DFT results

With r²SCAN+rVV10, we obtain for rock salt GaN with Zn on 8.33% of the cation sites and Ta on 4.17% of the cation sites (stress-free, one quasi-random Ga42Zn4Ta2N48 cell) a CN_eff(Ga) of 5.9, a mean Ga bond length of 2.106 Å, a CN_eff(Ta) of 5.8, a mean Ta bond length of 2.088 Å, a CN_eff(Zn) of 5.9 and a mean Zn bond length of 2.190 Å. With detailed balance with unit sticking on r²SCAN+rVV10//rev-vdW-DF2, we obtain for the C(CH2CH3)CH2CH2CHCHCH ring adsorbed on Mo(110) (remark: the same calculation in rev-vdW-DF2 missed its lab check on binding energies) a lg(k_des/s⁻¹) at T = 200 °C of -14.3, a lg(k_des/s⁻¹) at T = 300 °C of -8.5 and a lg(k_des/s⁻¹) at T = 400 °C of -4.4.